First-principles data

amorphous phase of Nb$_2$O$_5$, one Ne atom, at one cell's bottleneck, in a ring of 5 Nb and 5 O atoms, centred 2.13 Å from the nearest atom of the undisturbed glass, closest contact Ne to O 2.33 Å by r²SCAN+rVV10 (remark: a learned potential made the glass) → jump length across the barrier 7.4 Å, maximum net host-atom displacement Δr$_{max}$ for the jump 0.1 Å, single-hop migration barrier from the shallower site (coarser settings) 0.67 eV, migration energy E$_m$ for that individual jump from its deeper side, computed with coarser settings 0.75 eV
NH$_3$-assisted oxidation by H$_2$O$_2$ in water of the Ge-Si bond in a Ge(SiH$_3$)(OH)$_2$-SiH$_3$ cluster representing SiGe, 3 further explicit waters, etchant at 1 mol/L, its parts already together, multistep oxidation by ωB97M-V/SMD//B3LYP-D4 (remark: this method missed its lab check; the change with temperature is unreliable; ωB97M-V's barriers for Ge and SiGe are far above those from measured etch rates) → free energy of activation ΔG$_{act}$ (80 °C, max. rise from reactants or any prior minimum) 76.3 kJ/mol, log10(k$_{Eyring}$/s⁻¹) per bond at 80 °C with 1 mol/L pre-associated etchant 1.6
aqueous conversion of [In(NO3)(H2O)5]²⁺ (octahedral, singlet, ligand bound by 1 O) to [In(NO3)(H2O)5]²⁺ (pentagonal bipyramidal, singlet, ligand bound by 2 O), ligand, in any protonation state: nitrate by ωB97M-V/SMD//B3LYP-D4 with no outer waters (remark: not checked against measurements) → ΔG⦵ at 25 °C -5.5 kJ/mol
OH-covered wurtzite CoO(0001) (5.7 bridging OH/nm²) as a model for the native oxide on Co, reaction O-H* + Ru(tmm)(CO)3 → O-Ru(CO)3(tmm·H)* (Ru(tmm)(CO)3 = tricarbonyl(trimethylenemethane)ruthenium), 1.40 nm² cell, gas at 10 Pa by transition-state theory on r²SCAN+rVV10 (remark: this method missed its lab check on sticking probabilities; the saddle may be that of another motion; with estimated vibrations) → Arrhenius activation energy of the surface reaction starting from the adsorbed state at 250 °C 0.85 eV, log₁₀ of the Arrhenius prefactor for the surface reaction starting from the adsorbed state, in s⁻¹, at 250 °C 12.5, log10[k(250 °C)/s⁻¹] for the adsorbed precursor state reacting 4.3, log10 of the back-reaction rate constant in s⁻¹ at 250 °C 5.4, log10 of the one-way (forward) rate per site in s⁻¹ at 250 °C, with no reverse reaction -3.1
amorphous In-Zn oxide (In:Zn = 1:3), O atom (bonded to 1 In and 3 Zn; 3.08 Å from the defect) at an O vacancy holding one H (charge +1; as H on metal; the missing O was bonded to 2 In and 2 Zn; nearest metals Zn at 1.8 Å, In at 2.2 Å, In at 2.4 Å, Zn at 2.6 Å and Zn at 3.0 Å) by DFT (r2SCAN) (remark: such values missed their lab check; a learned potential made the glass) → electric quadrupole coupling constant C_Q of the O-17 nucleus 2.50 MHz, EFG asymmetry parameter η 0.76
gaseous POF3, name: phosphoryl fluoride by binary-encounter-Bethe (BEB) theory on Hartree-Fock orbitals with an ωB97M-V threshold (remark: not checked against measurements) → Maxwell-averaged electron ionisation rate coefficient ⟨σv⟩ at T$_e$ = 2 eV 2e-17 m³/s, Maxwell-averaged electron ionisation rate coefficient ⟨σv⟩ at T$_e$ = 3 eV 2.8e-16 m³/s, Maxwell-averaged electron ionisation rate coefficient ⟨σv⟩ at T$_e$ = 5 eV 2.9e-15 m³/s, Maxwell-averaged electron ionisation rate coefficient ⟨σv⟩ at T$_e$ = 10 eV 2.3e-14 m³/s
symmetric tilt boundary on the (11$\bar{2}$4) plane of hcp zirconium, rotation axis [1$\bar{1}$00] by LAK + Landauer transport (remark: the same calculation in r2SCAN missed its lab check; a lower structure may exist; may depend on the cell's size; the boundary changed form in its last relaxation) → AR 5.97 fΩ m², average probability of electron reflection 75.9 %, area-normalised Landauer conductance, G/A 0.1273 ×10¹⁵ S/m²
cubic Cu (copper) (space group Fm$\bar{3}$m, #225), in compression along [110], other stresses relaxed by DFT (r2SCAN) (remark: past the first instability in r2SCAN) → interatomic distance of the Cu-Cu neighbours stretched most by the load at 20% strain in compression 2.582 Å, interatomic distance of the Cu-Cu neighbours stretched most by the load at 22% strain in compression 2.595 Å, interatomic distance of the Cu-Cu neighbours stretched most by the load at 24% strain in compression 2.595 Å, interatomic distance of the Cu-Cu neighbours stretched most by the load at 26% strain in compression 2.613 Å, interatomic distance of the Cu-Cu neighbours stretched most by the load at 28% strain in compression 2.613 Å, interatomic distance of the Cu-Cu neighbours stretched most by the load at 30% strain in compression 2.632 Å
surface reaction CHCHCHCHCHC* + O* ⟶ CCHCHCHCHC* + OH* on the Rh(111) slab by harmonic transition-state theory on optB88-vdW//rev-vdW-DF2 (remark: the same calculation in rev-vdW-DF2 missed its lab check on barriers) → log10(k$_f$/s⁻¹) at 200 °C, per site at unit coverages -0.2, log10(k$_f$/s⁻¹) at 300 °C, per site at unit coverages 2.2, log10(k$_f$/s⁻¹) at 400 °C, per site at unit coverages 3.9, log10 of the backward rate constant in site⁻¹ s⁻¹ at 300 °C and unit coverages 2.6
(CH$_3$)$_3$CNH$_2$(ads) on Ru(0001) by r²SCAN+rVV10//rev-vdW-DF2 (remark: the same calculation in rev-vdW-DF2 missed its lab check) → adsorption energy ΔE$_{ads}$ (exothermic negative) -1.65 eV, formation energy relative to CH$_4$(g), NH$_3$(g) and H$_2$(g) 1.28 eV
SiMe4 adsorbed on Ir(111), with a quarter layer of O in fcc hollows (2×2), coverage 0.98 per nm², intact by r²SCAN+rVV10 → shortest adsorbate–surface H–Ir distance 1.95 Å, largest Δd(C-H) on adsorption 0.041 Å, largest Δd(Si-C) on adsorption 0.033 Å
alpha-quartz SiO2 (space group P3221), B on Si's site next to F on O's site, charge -1, spin 1/2, about C1 symmetry, nucleus: O with 2 Si at 1.61 Å, 3.62 Å from the atom with the most spin by hybrid DFT (HSE06) (remark: this charge is never the stable one) → isotropic part of the ¹⁷O hyperfine tensor -4.61 MHz, ¹⁷O axial hyperfine parameter b with A∥ = a + 2b -0.65 MHz, ¹⁷O quadrupole coupling constant -5.45 MHz, EFG asymmetry parameter η 0.20, integrated spin magnetization in the atom's Voronoi volume 0.011 electrons, PAW-sphere s spin population of the atom 0.001 electrons